Calculated properties

tantalum monophosphide (space group P-62m) / PBEsol / formation energy: -0.38 eV per atom